| formula | symmetry | method | calculated Eg [eV] |
|---|---|---|---|
| CrFeTlF₆ | Cc | r²SCAN+U | 2.51 |
| MnLu₂S₄ thiospinel | - | HSE06 | 2.65 |
| palladium metaarsenate | Pmna | r2SCAN | 2.10 |
| Zn2InPN4 | Pmn21 | GW (G0W0 from r²SCAN) | 2.98 |
| Li₅BrCl₄ | C2/m | HSE06 | 6.81 |
| Au₂PdTi | Pmmn | r2SCAN | 0.00 |
| YNaRbF₅ | C2/c | HSE06 | 8.41 |
| MoW₂AlO₈ | P2/c | r²SCAN+U | 1.80 |
| Tl2FeCl4 | P21 | HSE06 | 3.48 |
| Pt₄ScCa₂Ge₃ | P4̄m2 | r2SCAN | 0.00 |
| δ-zinc dicyanoaurate | - | HSE06 | 3.71 |
| RuI₃Cl | Cmcm | HSE06 | 0.78 |
| SbOF | Pnma | r²SCAN+rVV10 | 3.33 |
| GeSb₆Te₁₀ | R3̄m | HSE06 | 0.50 |
| Sn₆Te₅S | C2/m | HSE06 | 0.00 |
| C₁₀H₁₀Cl₂N₂O₂ | P2₁ | HSE06 | 3.13 |
| OsO4 | C2/c | HSE06 | 4.62 |
| Ag₃IrMg₄ | P4/mmm | r2SCAN | 0.00 |
| rubidium hexafluorohafnate | P3̄m1 | HSE06 | 9.54 |
| NiMgF₅ | C2/c | HSE06 | 3.36 |
| SnTi₃O₈ | P2 | HSE06 | 4.01 |
| V₅CuK₄O₁₅Cl | P4 | r²SCAN+U | 1.38 |
| Ga₃Au₄ScCa₂ | P4̄m2 | r2SCAN | 0.00 |
| Mo₄W₃Ta | Immm | r2SCAN | 0.00 |